First-principles data

According to LAK on r²SCAN geometries, an O atom (bonded to 2 In and 2 Zn; 3.67 Å from the defect) at an O vacancy (charge +2; the missing O was bonded to 2 In and 2 Zn; nearest metals Zn at 2.2 Å, In at 2.5 Å, Zn at 2.6 Å, In at 2.6 Å and Zn at 3.3 Å) in amorphous indium zinc oxide with an atomic In:Zn ratio of 1:2 (remark: such values missed their lab check; a learned potential made the glass) has a quadrupole coupling C_Q of ¹⁷O of -2.14 MHz. According to r2SCAN, an O atom (bonded to 2 In and 2 Ga; 3.29 Å from the defect) at an O vacancy (charge 0; the missing O was bonded to 3 In; nearest metals In at 1.7 Å, In at 2.0 Å, In at 2.2 Å, In at 3.2 Å and In at 3.3 Å) in amorphous indium gallium oxide with an atomic In:Ga ratio of 2:1 (remark: such values missed their lab check; a learned potential made the glass; the sign means little, as η is near 1) has a quadrupole coupling C_Q of ¹⁷O of -4.03 MHz and a field-gradient asymmetry η of 0.95. At the LAK on r²SCAN geometries level, an O atom (bonded to 2 Ga and 1 Zn at 1.84 to 1.97 Å) in amorphous Ga-Zn oxide (Ga:Zn = 2:1) (defect-free, quenched sample 8) (remark: such values missed their lab check; a learned potential made the glass) shows a quadrupole coupling C_Q of ¹⁷O of 4.87 MHz. According to r²SCAN with semicore states, an O atom (bonded to 3 Ga at 1.90 to 1.95 Å) in amorphous Ga2O3 (a-Ga2O3) (defect-free, melt-quenched sample 8) (remark: such values missed their lab check; a learned potential made the glass) has a quadrupole coupling C_Q of ¹⁷O of 6.15 MHz. At the LAK on r²SCAN geometries level, an O atom (bonded to 3 Ga at 1.82 to 2.01 Å) in amorphous mixed oxide of indium, gallium and zinc in the atomic proportions 1:4:1 (defect-free, melt-quenched sample 6) (remark: such values missed their lab check; a learned potential made the glass) shows a quadrupole coupling C_Q of ¹⁷O of 3.53 MHz. According to LAK on r²SCAN geometries, an O atom (bonded to 1 In, 2 Ga and 1 Zn; 2.76 Å from the defect) at an O vacancy holding one H (charge -1; as H on metal; the missing O was bonded to 2 In and 1 Ga; nearest metals In at 2.0 Å, In at 2.1 Å, Ga at 2.1 Å, Zn at 2.7 Å and Zn at 3.2 Å) in amorphous mixed oxide of indium, gallium and zinc in the atomic proportions 2:1:1 (remark: such values missed their lab check; a learned potential made the glass; it may ionize in a larger cell; metals trap two of the electrons, and in HSE06 such forms are almost never as stable as charge +1) has a quadrupole coupling C_Q of ¹⁷O of -2.61 MHz. According to r2SCAN, an O atom (bonded to 3 In and 1 Ga; 3.95 Å from the defect) at interstitial H (charge -1; as a hydroxyl; nearest metals In at 2.7 Å, In at 2.7 Å, In at 2.7 Å, In at 2.8 Å and Ga at 3.1 Å) in amorphous mixed oxide of indium, gallium and zinc in the atomic proportions 3:1:1 (remark: such values missed their lab check; a learned potential made the glass; metals trap two of the electrons, and in HSE06 such forms are almost never as stable as charge +1; includes a lasting rearrangement of the glass) has a quadrupole coupling C_Q of ¹⁷O of 2.98 MHz and a field-gradient asymmetry η of 0.74. According to HSE06 on r²SCAN geometries, an O atom (bonded to 3 In and 1 Zn; to 2 In and 1 Zn without the defect; 3.32 Å from the defect) at interstitial H (charge -1; as H on metal; nearest metals In at 1.8 Å, In at 1.9 Å, Zn at 2.6 Å, In at 3.2 Å and Zn at 3.5 Å) in amorphous In-Zn oxide (In:Zn = 2:1) (remark: such values missed their lab check; a learned potential made the glass; usually not the lowest form at this charge) has a quadrupole coupling C_Q of ¹⁷O of 6.79 MHz.